DFT-r2SCAN run on Al5Co4Mn (P4/mmm) finished: rms displacement at 298 K (Mn, c) = 0.058 Å, rms displacement at 298 K (Mn, perpendicular to c) = 0.066 Å, rms displacement at 298 K (Co, c) = 0.060 Å, rms displacement at 298 K (Co, perpendicular to c) = 0.059 Å, rms displacement at 298 K (Al, c) = 0.063 Å, rms displacement at 298 K (Al, perpendicular to c) = 0.063 Å